Simulation summary

Compound; Symmetry; Functional; Remark; Energy of mixing from Mg2AgF5 and Zn2AgF5 in the Cmcm structure [meV/atom]
MgZn3Ag2F10; Cm; N12-SX; doubtful: it includes the strain energy of another functional's geometry; 0.084